Within PBE+D3(BJ), a two-dimensional crystal of WS$_{2}$ (two layers, turned 180°, S over a hollow) is found to have an electron affinity of 3.84 eV. A two-dimensional crystal of BiSbSe$_{2}$Te (two layers, parallel, Se over Te) was studied in r2SCAN+rVV10, where its electron affinity equals 4.74 eV.